Q: What does r²SCAN give for Ca3B2S6 (C2/c)?
A: The ΔE(VB1–VB2) is 0.09 eV.

Q: What does r²SCAN+rVV10 give for Al4CdS7 (Pmn21)?
A: The ΔE(VB1–VB2) is 0.00 eV.

Q: What does r²SCAN give for Rb2CsGeF7 (P4/mbm)?
A: The ΔE(VB1–VB2) is 0.00 eV.

Task: estimate the r²SCAN+rVV10 result for C16H11CdIN2O (P-1).
Answer: ΔE(VB1–VB2) 0.03 eV

Q: What does r²SCAN+rVV10 give for C7H5Br2NO (P212121)?
A: The ΔE(VB1–VB2) is 0.00 eV.

Q: What does r²SCAN give for Ba2Ce3O8 (C2/m)?
A: The ΔE(VB1–VB2) is 0.00 eV.

Task: estimate the r²SCAN+rVV10 result for C16H12ClNOS (P-1).
Answer: ΔE(VB1–VB2) 0.16 eV

Q: What does r²SCAN+rVV10 give for Ru2OBr8 (C2/m)?
A: The ΔE(VB1–VB2) is 0.04 eV.

Q: What does r²SCAN give for KCu2VSe4 (Ama2)?
A: The ΔE(VB1–VB2) is 0.03 eV.

Q: What does r²SCAN+rVV10 give for C17H15N3O4S (P-1)?
A: The ΔE(VB1–VB2) is 0.17 eV.

Q: What does r²SCAN give for RbAgF4 (I4/mcm)?
A: The ΔE(VB1–VB2) is 0.00 eV.

Task: estimate the r²SCAN+rVV10 result for Sr2InSbTe5 (Cmc21).
Answer: ΔE(VB1–VB2) 0.48 eV

Task: estimate the r²SCAN+rVV10 result for C12H6O2Br4 (C2).
Answer: ΔE(VB1–VB2) 0.70 eV

Q: What does r²SCAN give for Ga2Au2SeS3 (C2)?
A: The ΔE(VB1–VB2) is 0.56 eV.

Q: What does r²SCAN+rVV10 give for InNa5Br6 (C2/m)?
A: The ΔE(VB1–VB2) is 1.71 eV.

Q: What does r²SCAN give for Ag2BaF8 (I-4)?
A: The ΔE(VB1–VB2) is 0.00 eV.